Simulation summary

When the Er_{Hf} defect in ordered Hf0.5Zr0.5O2 (P21, no. 4) (alloy with an ordered atomic arrangement) is calculated with DFT (r2SCAN), the unpaired electrons outside 4f shells (charge +1) is 0.0, the unpaired electrons outside 4f shells (charge 0) is 1 and the unpaired electrons outside 4f shells (charge -1) is 0.0.